First-principles data

According to r2SCAN+D3, PbCl2-type SnCl2 has a formation energy of -1.20 eV/atom. Measurements on it find a formation enthalpy of -331 kJ/mol (orthorhombic).